compound; space group; method; remark; energy of mixing from Ge2Sb2Se5 and Ge2Sb2S5 in the Cm structure [meV/atom]
monoclinic Ge2S2Sb2Se3; Cm, #8; DFT-LDA; doubtful: the cell and its end members may not have kept one structure; 8.063